Computed values

Q: What does DFT (r2SCAN) give for the complex of an interstitial N atom and a substitutional S_Mo defect in Mo (Im3̄m, cubic) (supercell of 108 sites, d_pair = 3.66 Å, no host neighbors in common, CN(N–Mo) = 4)?
A: The S off-site displacement is 0.31 Å.